Calculated properties

[HSE06 on r2SCAN geometries] glassy InGaZnO4, O atom (bonded to 1 In, 1 Ga and 1 Zn at 1.86 to 2.11 Å), melt-quench model no. 8, without defects (remark: such values missed their lab check; a learned potential made the glass): ¹⁷O NMR quadrupolar coupling parameter C_Q = 4.55 MHz
[HSE06 on r2SCAN geometries] Ga-Zn-O in the amorphous phase (Ga:Zn at. ratio 5:1), Ga atom (bonded to 4 O; 3.34 Å from the defect) at an O vacancy (charge 0; the missing O was bonded to 2 Ga and 1 Zn; nearest metals Ga at 1.6 Å, Ga at 1.8 Å, Zn at 2.5 Å, Ga at 3.0 Å and Ga at 3.3 Å) (remark: such values missed their lab check; a learned potential made the glass): C_Q(⁷¹Ga) = -8.3 MHz
[HSE06-D3(BJ)//r2SCAN+rVV10] methylated amorphous SiO2 (a model of SiOCH), with 2.8 Si-CH3 and 1.4 OH per nm², tetrakis(dimethylamido)hafnium adsorbed, 1.45 nm² cell (remark: not checked against measurements; one patch of a glass that a learned potential made; the slab may have a lower form): non-dissociative adsorption energy (negative if bound) = -1.23 eV
[HSE06 (relaxed in HSE06)] an O vacancy in amorphous In-Ga-Zn oxide (In:Ga:Zn = 2:3:1), 174-atom sample no. 7 (remark: a learned potential made the glass; not checked against measurements; a lower path may be missing): effective long-range hopping barrier with the deepest site as energy zero, charge +2 = 1.70 eV
[HSE06 ΔSCF on r2SCAN+rVV10 geometries] amorphous HfO2 with 6.7 OH per nm², surface Hf atom (bonded to 6 O, and to O of the adsorbate; 3.2 Å below the adsorbate-free surface's top heavy atom) beside intact adsorbed iPrOH, coverage 0.84 per nm² (remark: its lab check passed, but had no case like this; one small patch, and a learned potential made the glass; less sure for a transition metal in a compound): Hf 4f7/2 chemical shift referenced to the substrate's own Hf 4f7/2 line = 0.30 eV
[HSE06 on r2SCAN geometries] Ga-site-doped GaAs (F-43m) with 6.9×10²⁰ Ge atoms per cm³ (3.12% of that sublattice), periodic dopants in charge state q = 0, undoped lattice parameters from r2SCAN, w/o SOC (remark: not checked against measurements): electron–dopant coupling strength (RMS matrix element × cell volume, Δk = 0.96 Å⁻¹, 0.42 eV from the CB edge) = 140 eV Å³
[r2SCAN+rVV10] Ru(EtCp)2 adsorbed on bare Mo(110), adsorbed as the whole molecule, 0.89 per square nanometre (remark: partly dissociated, with a bond stretched by over 18%): deformation energy of the surface = 0.34 eV, deformation energy of the adsorbate = 7.25 eV, adsorbate-surface interaction energy relative to the deformed fragments = -10.62 eV, change in nonlocal dispersion energy on adsorption = -1.48 eV
[r²SCAN] Si at the Σ5 (310)[001] symmetric tilt grain boundary in fcc Cu, one solute atom per 0.81 nm² (remark: only its sign was checked against measurements): Rice-Wang strengthening energy per solute atom (positive = strengthening, negative = embrittling), solute left at its as-cleaved site = -0.01 eV, solute-induced change in work of separation, without solute migration to a more stable surface site = 0.00 J/m²